Fe2PdMn6 (C2/m, No. 12) / SevenNet-0 (machine-learned potential) (remark: not the ground state; without LO-TO splitting) / highest-frequency Γ mode without LO–TO splitting 270 cm^-1